First-principles data

formula, symmetry, system, method, remark, result
Al1 Os1, Pm-3m, "vacancy-assisted Be migration, on Os's site, paired with a vacancy of Os", r2SCAN, -, Bader charge on Be in the most stable configuration 0.76 e; μ(Be) in the lowest-energy state 0 μB; ground-state relaxation volume -2.4 Å³; shortest Be-Al distance in the lowest-energy state 2.52 angstrom; shortest Be-Os distance in the lowest-energy state 2.72 angstrom
amorphous oxide with a metal composition of In:Ga:Zn = 1:3:2, -, "O atom (bonded to 2 Ga and 1 Zn at 1.83 to 2.00 Å), defect-free, quenched sample 8", r2SCAN, such values missed their lab check; a learned potential made the glass, electric quadrupole coupling constant C_Q of the O-17 nucleus -4.24 MHz; asymmetry parameter η of the electric field gradient tensor 0.81
clean (110)-oriented GaAs surface, -, "surface Ga atom (bonded to 3 As, and to N of the adsorbate; 0.4 Å below the adsorbate-free surface's top heavy atom) beside intact adsorbed N2H4, coverage 0.74 per nm²", r2SCAN ΔSCF on r2SCAN+rVV10 geometries, "its lab check passed, but had no case like this", "Ga 2p3/2 binding energy shift relative to the substrate peak 0.04 eV; Ga 2p3/2 XPS shift due to initial-state effects, measured from the substrate's own peak -0.27 eV; core-hole screening contribution to the Ga 2p3/2 BE shift relative to the substrate signal 0.31 eV"
cubic Sc2O3, -, "pair made of N at the O position and N at the O position (N_{O}–N_{O}), in its lowest form at each charge", r2SCAN, not checked against measurements, "relaxation volume at charge +2, Fermi level at the top of the valence band 6.6 Å³; relaxation volume in charge state +2 with the Fermi level at the conduction band minimum 9.2 Å³"
monoclinic HfO2, -, "pair made of W at the Hf position and Sc at the Hf position (W_{Hf}–Sc_{Hf}), charge -1, spin 1, about C1 symmetry, nucleus: W with 7 O at 1.99 to 2.21 Å, part of the defect and with the most spin", DD-PBE0 on HSE06 geometries, -, Voronoi spin population of the atom 1.500 electrons
reaction SiH3N(CH3)2* → SiH2N(CH3)2* + H* on Si-terminated CoSi2(111) precovered with 6.3 CH2CHCH2 per nm², -, 1.12 nm² cell, harmonic transition-state theory on RPBE//rev-vdW-DF2, "the surface itself rearranges; the search may have missed a lower arrangement of the layer; no saddle, and the path may rise further; may be too fast, as any rise to the separated fragments isn't counted; the reactant is unbound in this method, so this means little", log10(k_f/s⁻¹) at 200 °C -17.0; log10(k_f/s⁻¹) at 300 °C -12.2; log10(k_f/s⁻¹) at 400 °C -8.9
iodine atom adsorbed on Ni/Si-terminated NiSi (111) at a CH2CHCH2 precoverage of 1.7 per nm², -, 1.16 nm² cell, optB88-vdW//rev-vdW-DF2, the same calculation in rev-vdW-DF2 missed its lab check on clean surfaces, "adsorption energy E_ads (negative = bound) -2.90 eV; E_ads − E_ads(clean surface), positive if weaker -0.10 eV"
N1 Ti2, P42/mnm, "anti-rutile-type structure, in tension along [100], other stresses relaxed", r2SCAN, -, transverse strain ε_⊥ orthogonal to [010] and the load under an applied tensile strain of 1% -0.1 %; transverse strain ε_⊥ orthogonal to [010] and the load under an applied tensile strain of 2.5% -0.3 %; transverse strain ε_⊥ orthogonal to [010] and the load under an applied tensile strain of 5% -0.8 %; transverse strain ε_⊥ orthogonal to [010] and the load under an applied tensile strain of 7.5% -1.2 %; transverse strain ε_⊥ orthogonal to [010] and the load under an applied tensile strain of 10% -1.7 %; transverse strain ε_⊥ orthogonal to [010] and the load under an applied tensile strain of 12.5% -2.1 %
amorphous In-Ga-Zn oxide (In:Ga:Zn = 3:1:1), -, "O atom (bonded to 4 In; 3.19 Å from the defect) at an O vacancy (charge 0; the missing O was bonded to 2 In, 1 Ga and 1 Zn; nearest metals Ga at 1.4 Å, In at 2.0 Å, In at 2.2 Å, Zn at 2.6 Å and Ga at 3.2 Å)", LAK on r2SCAN geometries, such values missed their lab check; a learned potential made the glass; it may ionize in a larger cell, electric quadrupole coupling constant C_Q of the O-17 nucleus -2.23 MHz
amorphous oxide with a metal composition of In:Ga:Zn = 1:2:1, -, "Ga atom (with a share of the trapped electrons; neighbours O at 1.87, 1.88 and 1.91 Å; nearest metal Ga at 2.70 Å; 1.58 Å from the defect) at an O vacancy (charge 0; the missing O was bonded to 1 In and 2 Ga; nearest metals Ga at 1.5 Å, Ga at 1.6 Å, In at 2.3 Å, Zn at 2.9 Å and Zn at 2.9 Å)", r2SCAN, "such values missed their lab check; a learned potential made the glass; the sign means little, as η is near 1", nuclear quadrupole coupling constant C_Q of ⁷¹Ga -8.2 MHz; asymmetry parameter η of the electric field gradient tensor 0.90
Ga1 N1, -, "pair made of a missing Ga atom and Mn at the Ga position (v_{Ga}–Mn_{Ga}), charge 0, spin 5/2, about Cs symmetry, nucleus: Ga with 4 N at 1.92 to 1.95 Å, 5.54 Å from the atom with the most spin, mean of 2 alike", r2SCAN on HSE06 geometries, may be spin-contaminated, ⁶⁹Ga quadrupolar coupling constant C_Q 10.9 MHz; Voronoi spin population of the atom -0.007 electrons
gaseous ScCl3(NCMe), -, name: (acetonitrile)trichloroscandium, binary-encounter-Bethe (BEB) theory on G0W0 levels//ωB97X-D3(BJ), not checked against measurements, maximum total ionisation cross section by electron impact 20.5 Å²; electron energy at the ionization cross section maximum 70 eV